Task: estimate the optB88-vdW result for TlAlSSe (R3m) (+2.25% biaxial strain in the (0001) plane).
Answer: lowest Γ-point phonon frequency excluding acoustic modes (imaginary reported as negative) 46.68 1/cm

Q: What does PET-OMat-S (machine-learned potential) give for La₂Nb₂O₉ (C2/m)?
A: The lowest Γ-point phonon frequency excluding acoustic modes (imaginary reported as negative) is -561.0 1/cm.